DFT results

- α-cristobalite SiO2(101) with 4.9 single silanols per nm², intact adsorbed Ta(OEt)5, coverage 0.61 per nm²: r2SCAN on r2SCAN+rVV10 geometries change in vacuum level on adsorption (after minus before) -0.51 eV
- hydroxylated α-Al2O3(0001), with 15.3 bridging OH per nm², intact adsorbed SiF2, coverage 0.73 per nm²: r2SCAN on r2SCAN+rVV10 geometries change in vacuum level on adsorption (after minus before) 0.86 eV
- adsorbate-free Si(100) with buckled Si-Si dimers in a p(2×2) arrangement, adsorbed product of the step SiMe3Cl → SiMe3* + Cl*, θ = 0.85 nm⁻²: r2SCAN on r2SCAN+rVV10 geometries (remark: the product may have lower forms) change in vacuum level on adsorption (after minus before) -0.36 eV